According to PBEsol on HSE06 geometries, a Cu_Si center in zinc-blende SiGe (an ordered alloy, charge -2, spin 1/2, about Cs symmetry, nucleus: Si with 4 Ge at 2.39 to 2.41 Å, 5.96 Å from the atom with the most spin) (remark: the isotropic part lacks core polarization) has a ²⁹Si Fermi contact term of -7.61 MHz and an A_dip(²⁹Si) (A∥ = A_iso + 2A_dip) of -1.77 MHz.

At the DD-PBE0 on HSE06 geometries level, C on Si's site next to a vacancy of Si in 4H-SiC (P63mc) (4H polytype, charge -2, spin 1, on the hexagonal site of Si and the quasi-cubic site of Si, about C1 symmetry, nucleus: Si with 4 C at 1.82 to 1.91 Å, 3.78 Å from the atom with the most spin) (remark: the isotropic part lacks core polarization) shows a ²⁹Si Fermi contact term of 13.1 MHz and an A_dip(²⁹Si) (A∥ = A_iso + 2A_dip) of 0.31 MHz.